Computed values

## Y-doped polar orthorhombic ZrO₂ (Pca2₁) with Y on 12.5% of cation sites and charge-compensating vacancies on 3.12% of O sites, in-plane cell vectors of the polar phase's (001) plane scaled by -2% biaxial strain, own orientation of lowest energy, one special quasi-random Zr₂₈Y₄O₆₂ cell
r2SCAN+rVV10 results
remark: not checked against measurements
smallest of the three pseudocubic lattice parameters: 4.999 Å
length of the middle pseudocubic axis: 5.177 Å
largest pseudocubic lattice parameter: 5.321 Å

## parallel bilayer of CdI2-type ZnCl2 sliding from AbC AbC to AbC BcA stacking, stacking written from the bottom layer up, anion sites capitalized
rev-vdW-DF2 results
remark: not checked against measurements; this method probably binds layers somewhat too strongly
interlayer binding energy, AbC AbC stacking: 13.12 meV/Å^2
sliding barrier out of AbC AbC stacking: 10.02 meV per unit cell
interlayer sliding barrier per area (AbC AbC start): 0.918 meV/Å^2
interlayer sliding barrier out of the AbC BcA stacking: 8.88 meV per unit cell

## AlAs (F-43m) with Zn on 1.56% of the Al sites (3.4×10²⁰ cm⁻³), periodic array of neutral dopants, at the undoped r2SCAN lattice, no spin-orbit coupling
TASK on r2SCAN geometries results
remark: not checked against measurements
doping-induced valence band edge shift (aligned at the host cores): 0.091 eV
VBM spectral weight: 86 %
Zn character of the VBM: 3.3 %
conduction-band shift ΔE_c relative to the undoped crystal, aligned at the host cores: 0.034 eV
spectral weight retained by the conduction band edge: 99 %
Zn contribution to the conduction band minimum: 0.6 %

## gallium zinc oxide (amorphous, 5 Ga per 1 Zn), O atom (bonded to 3 Ga and 1 Zn; 3.02 Å from the defect) at interstitial H (charge -1; as a hydroxyl; nearest metals Ga at 2.4 Å, Zn at 2.5 Å, Zn at 2.5 Å, Ga at 2.6 Å and Ga at 2.7 Å)
r2SCAN meta-GGA results
remark: such values missed their lab check; a learned potential made the glass; metals trap two of the electrons; includes a lasting rearrangement of the glass
C_Q (e²qQ/h) of ¹⁷O: -3.09 MHz
quadrupolar asymmetry parameter η_Q: 0.46